Calculated properties

| Formula | Space group | Case | Theory | Remark | Result |
|---|---|---|---|---|---|
| rhombohedral perovskite LaCuO₃ | - | (0001) biaxial strain, ε = -0.5% | r2SCAN | - | calculated bandgap energy 0.00 eV |
| Cu1 Mg5 Rh1 | P4/mmm | at the lattice parameters of Mg₅RhAg | r²SCAN+SOC | - | calculated bandgap energy 0.00 eV |
| In4 Ni3 Pt2 | P3m1 | - | PBEsol | - | lowest ω_opt(Γ) (< 0 if imaginary) 59.89 1/cm |
| Ga1 Li1 S1 Te1 | Cc | - | HSE06 | doubtful | hole effective mass mh* harmonically averaged over directions 0.550 mₑ |
| Au1 Cl4 K5 | C2/m | - | r2SCAN | - | formation energy -1.82 eV per atom |
| Al4 Co3 Ru1 | P4/mmm | - | SCAN | - | DOS within ~0.2 eV of EF 0.306 states/eV per atom |
| O3 W1 | Pbcn | (001) biaxial strain, ε = -3% | HSE06 | - | maximum first-shell W–neighbour separation r_max 2.177 Å |
| In4 O3 | I4/mmm | - | OFR2 | - | formation energy -0.77 eV per atom |
| C1 Hg2 La1 Os2 | P4/mmm | - | BLYP | - | DOS within ~0.2 eV of EF 0.667 states/eV per atom |
| Al1 Ga2 In2 Sb5 | C2 | - | HSE06 | - | theoretical density 5.327 g/cm³; mean NN distance 2.702 Å; lattice parameter a 6.299 Å; cell length b 31.57 Å; unit cell dimension c 6.301 Å; lattice angle β of the conventional cell 90.03 deg |
| ReAl | Pm-3m | - | r2SCAN | - | cell volume per atom 14.1 Å3/atom |
| Ag1 Ba4 Ga1 O6 | Cmcm | under 20 GPa | B3LYP | - | calculated minimum direct band gap 3.719 eV |
| Fe1 Mn1 Se2 | P4̄m2 | - | rev-vdW-DF2 | - | cell volume per atom 18.1 Å3/atom |
| Ba3 Mn2 S6 | I4/mmm | magnetic moments reversed on every other (100) plane | PBEsol | - | DOS within ~0.4 eV of EF 0.332 states/eV per atom; maximum atom-resolved spin moment 3.465 μB; energy relative to the FM-initialized state 33.99 meV per Mn atom |
| Ru6 Ti5 | Immm | (100) biaxial strain, ε∥ = +2%, ε⊥ = 0 | PBEsol | - | calculated bandgap energy 0.00 eV |
| C₆H₁₀Br₂HgN₂S₄ | P1̄ | under 1.5 GPa | DD-PBE0 | - | calculated bandgap energy 4.87 eV |